When Zn$_2$Sn$_2$HgTe$_5$ (P1, #1) is calculated with PET-OMAD-S (machine-learned potential), the formation enthalpy is -0.20 eV atom⁻¹.

We ran PET-OMat-S (machine-learned potential) on FePd6Mn (P4/mmm) and found that its formation enthalpy is -0.19 eV atom⁻¹.

When Mo$_2$Ga$_3$Si (Fdd2, #43) is calculated with SevenNet-0 (machine-learned potential) (remark: doubtful: it relaxed to a cell whose proportions differ from the given one's by over 8%), the formation enthalpy is -0.26 eV atom⁻¹.

We ran MACE-MPA-0 (machine-learned potential) on V$_3$Mn$_4$Si (Pmmm, #47) and found that its formation enthalpy is -0.39 eV atom⁻¹.

We ran DFT (r2SCAN) on Ni$_2$S$_3$ (nickel(III) sulfide) (R$\bar{3}$, #148) and found that its formation enthalpy is -0.39 eV atom⁻¹.

We ran DFT-PBEsol on SrOsFeO$_6$ (P$\bar{3}$1m, #162) (remark: not the ground state) and found that its formation enthalpy is -1.57 eV atom⁻¹.

We ran rMS-RPBEl on HfRh$_4$Cu$_2$Si (P4/mmm, #123) (remark: doubtful: it includes the strain energy of another functional's geometry) and found that its formation enthalpy is -0.62 eV atom⁻¹.

We ran DFT-PBEsol on TiCoSi (F$\bar{4}$3m, #216) and found that its formation enthalpy is -0.62 eV atom⁻¹.

We ran HSE06+D3(BJ) on Pt$_4$Se$_7$Te (P3m1, #156) and found that its formation enthalpy is -0.46 eV atom⁻¹.

We ran SevenNet-0 (machine-learned potential) on ZnIrF$_6$ (P$\bar{3}$1c, #163) and found that its formation enthalpy is -1.74 eV atom⁻¹.

When Yb3Ag2HgGe3 (Cm) is calculated with DFT-PBEsol, the formation enthalpy is -0.57 eV atom⁻¹.

We ran hybrid DFT (HSE06) on V$_2$Ta$_3$Si$_4$ (P2$_1$/c, #14) (remark: doubtful: it includes the strain energy of another functional's geometry) and found that its formation enthalpy is -0.63 eV atom⁻¹.

We ran BLYP on SrPtO$_3$ (Imma, #74) (remark: doubtful: it includes the strain energy of another functional's geometry) and found that its formation enthalpy is -1.70 eV atom⁻¹.

When Na$_2$Zn$_2$SbAs (P$\bar{4}$m2, #115) is calculated with SevenNet-l3i5 (machine-learned potential), the formation enthalpy is -0.25 eV atom⁻¹.

We ran vdW-DF-C09 on HfTiVTe6 (P3m1) (remark: doubtful: it includes the strain energy of another functional's geometry) and found that its formation enthalpy is -0.61 eV atom⁻¹.

When Li$_2$BaNb$_2$O$_7$ (I4/mmm, #139) is calculated with TPSS (remark: doubtful: it includes the strain energy of another functional's geometry), the formation enthalpy is -2.60 eV atom⁻¹.